r2SCAN on HSE06 geometries run on diamond cubic silicon (Fd-3m, no. 227), Cl interstitial defect neighboring substitutional Se, charge 0, spin 1/2, about Cs symmetry (remark: probably depends on the cell's size; sensitive to the k-mesh) finished: sum of Cl atomic spin populations = 0.02 electrons, sum of Se atomic spin populations = 0.03 electrons, sum of Si atomic spin populations = 0.95 electrons
RPBE//rev-vdW-DF2 run on dissociation of Al(N(CH3)2)3F* into Al(N(CH3)2)3* and F* on Al/Ru-terminated RuAl(110) (remark: a much lower path may exist) finished: activation energy (Ea) relative to the adsorbed reactant state = 0.92 eV
HSE run on Al vacancy near the interface of SiO2 on the polar faces of Al0.25Ga0.75N, 5.9 Å into the Al0.25Ga0.75N from interface 1, the metal face, (0001), of Al0.25Ga0.75N against SiO2, at a site bonded to 4 N (remark: one site in one model; not converged with the cell's size; an unsure charge correction; this method missed its lab check) finished: trap energy ET − EV for the -1/-2 transition, with respect to the Al0.25Ga0.75N valence band = 1.65 eV, thermodynamic transition level (-1/-2), energy below the conduction band edge of Al0.25Ga0.75N = 2.07 eV, -1/-2 CTL referenced to the VBM of amorphous SiO2 = 2.54 eV, conduction band minimum of amorphous SiO2 minus the (-1/-2) charge transition level = 4.93 eV, trap energy ET − EV for the -2/-3 transition, with respect to the Al0.25Ga0.75N valence band = 2.15 eV, thermodynamic transition level (-2/-3), energy below the conduction band edge of Al0.25Ga0.75N = 1.57 eV
HSE run on α-Al2O3 (R-3c), interstitial Ag, charge +2, spin 1/2, about Ci symmetry, nucleus: O with 4 Al at 1.92 to 2.10 Å and 1 Ag at 2.07 Å, 2.07 Å from the atom with the most spin, mean of 4 alike finished: smallest-magnitude principal value of the ¹⁷O hyperfine tensor = -15.4 MHz, ¹⁷O A-tensor eigenvalue of intermediate magnitude = -15.6 MHz, principal component of A(¹⁷O) with the largest absolute value = -88.1 MHz, core contribution to the ¹⁷O Fermi contact term = 19.9 MHz
DD-r2SCAN run on anatase titania, N-for-O substitution, net spin 2 μB at charge +3 and 1 μB at charge +2, in a metastable form at charge +2 (remark: one charge is never the lowest (negative U); one vibration describes it poorly; the host also self-traps holes; such barriers missed their lab check, and real ones can be far lower) finished: hole capture barrier Eb (classical, CCD, initial charge state q = +2) = 0.21 eV, Marcus hole-capture barrier, q = +2 = 0.12 eV
rev-vdW-DF2 run on reaction SiH3CH3* → SiH2CH3* + H* on Ni-terminated δ-Ni2Si(100) (axes b < a < c) precovered with 13.4 Si per nm², 1.05 nm² cell (remark: the surface itself rearranges) finished: Si-H bond length in the transition state (breaking bond) = 1.86 Å, magnitude of the imaginary frequency at the transition state in the rigid-slab approximation = 215 cm-1, net Bader charge of the adsorbate at the transition state = -0.34 e, ΔZPE‡ (forward) = -0.06 eV
transition-state theory on RPBE//r2SCAN+rVV10 run on 4H-SiC(0001), with one H on each top Si atom, reaction Si-H* + AlMe3 → Si-AlMe2* + CH4 (ligand exchange on a hydrogen-ended surface), 0.98 nm² cell (remark: not checked against measurements; on the hexagonally stacked one of this polytype's two terraces) finished: common logarithm of the reaction rate in s⁻¹ per open site under 1 Torr of reactant gas at 100 °C = -28.8, common logarithm of the reaction rate in s⁻¹ per open site under 1 Torr of reactant gas at 200 °C = -22.8, common logarithm of the reaction rate in s⁻¹ per open site under 1 Torr of reactant gas at 300 °C = -18.9, common logarithm of the reaction rate in s⁻¹ per open site under 1 Torr of reactant gas at 400 °C = -16.1
r2SCAN+rVV10 on rev-vdW-DF2 geometries run on bare Co(0001), ordered monolayer of the carboxylic acid C19H38O2 (R-COOH → RCOO* + ½ H2, R = octadecyl), 4.76 molecules per nm², 1 per cell (remark: not checked against measurements; uncertain by about 0.2 μB) finished: coating-induced spin moment change of the ferromagnetic slab = 0.2 μB per molecule
B3LYP-D4/C-PCM run on second transition state in the aqueous cleavage of the Ge-O bond of Ge(OH)3-OSiH3 (a cluster model of SiGe's oxide) by HF2⁻, 6 further explicit waters, etchant at 1 mol/L, associative path; at this point: Ge-O breaks and H transfer finished: Ge–O distance to the leaving group = 2.479 Å, imaginary frequency magnitude = 98 cm-1
r2SCAN+rVV10 run on slab of Pca2_1 Hf0.5Zr0.5O2(001) in contact on both sides with the Si face of short-circuited CoSi2(001) electrodes, 8 cation planes thick, ordered alloy, fluorite-type CoSi2 strained to fit the film, abrupt single-domain model, polarization counted from cubic fluorite, with 1/2 O added for each outermost cation at its top interface, at the bottom electrode (remark: this method missed its lab check; the electrode is strained by up to 5.1%; includes any change in the interface's bonding) finished: change in electron Schottky barrier height on polarization reversal (P away from minus toward the electrode) = -0.23 eV, effective screening length of the electrodes = -0.022 Å
GGA-PBEsol run on Σ3 (112)[1-10] symmetric tilt grain-boundary diffusion of the substitutional S–vacancy pair, vacancy on Rh sites, in CsCl-type RhAl (remark: not checked against measurements) finished: migration energy barrier in the [1-10] direction = 3.75 eV
RPBE//rev-vdW-DF2 run on AlCp adsorbed on Al/Cu-terminated θ-CuAl2(101) (remark: the same calculation in rev-vdW-DF2 missed its lab check on binding energies) finished: adsorption Gibbs free energy ΔG_ads(T, p) at T = 200 °C and p = 10 Pa, harmonic approximation = 0.07 eV, adsorption Gibbs free energy ΔG_ads(T, p) at T = 300 °C and p = 10 Pa, harmonic approximation = 0.31 eV, adsorption Gibbs free energy ΔG_ads(T, p) at T = 400 °C and p = 10 Pa, harmonic approximation = 0.54 eV
PBEsol on r2SCAN geometries run on niobium diboride (NbB2) (P6/mmm, no. 191), Cr hopping between interstitial positions (remark: not checked against measurements) finished: Em in the (001) plane = 1.36 eV, migration barrier in all three dimensions = 2.44 eV, solution energy at the highest saddle point, relative to bulk Cr = 8.52 eV, relative energy of the true interstitial configuration, referenced to the most stable configuration with the atom on a host site = 1.29 eV, migration barrier for purely interstitial diffusion, without occupying a host lattice site = 0.08 eV
r2SCAN ΔSCF on r2SCAN+rVV10 geometries run on bare InP(110) surface, surface In atom (bonded to 3 P, and to N of the adsorbate; 0.1 Å below the adsorbate-free surface's top heavy atom) beside the adsorbed product of the step NH3 → NH2* + H* (NH3 dissociates at a bond to H), coverage 0.68 per nm² (remark: its lab check passed, but had no case like this; the product may have lower forms) finished: In 3d5/2 binding energy shift relative to the substrate peak = -0.35 eV, initial-state component of the In 3d5/2 binding energy shift with respect to the substrate line = -0.70 eV, core-hole screening contribution to the In 3d5/2 BE shift relative to the substrate signal = 0.35 eV
HSE06 on r2SCAN+rVV10 geometries run on antimony(III) telluride (Sb2Te3) (R-3m, no. 166), tetradymite structure, in tension along [10-10], other stresses relaxed (remark: past the first instability in r2SCAN+rVV10; on a coarse k-mesh that may miss the band edges) finished: band gap at the r2SCAN+rVV10 ideal strength = 0.00 eV
HSE run on wurtzite aluminum nitride (P63mc, no. 186), Li-for-Al substitution neighboring a Ca-for-Al substitution, charge -2, spin 1/2, about Cs symmetry, nucleus: N with 4 Al at 1.86 to 1.92 Å, 2.81 Å from the atom with the most spin, mean of 2 alike finished: smallest-magnitude principal value of the ¹⁴N hyperfine tensor = 1.26 MHz, principal component of A(¹⁴N) with the second-largest magnitude = 1.27 MHz, principal ¹⁴N hyperfine coupling constant of largest magnitude = 6.92 MHz, core contribution to A_iso(¹⁴N) = -1.67 MHz